Computed values

HSE06 predicts that a nitrogen antisite on the tungsten site (NW) in monoclinic YWN3 (P21/m, monoclinic) has a transition level above valence band (+3/+1) of 1.06 eV, a transition level below conduction band (+3/+1) of 1.33 eV, a transition level above valence band (+1/-1) of 1.10 eV and a transition level below conduction band (+1/-1) of 1.29 eV.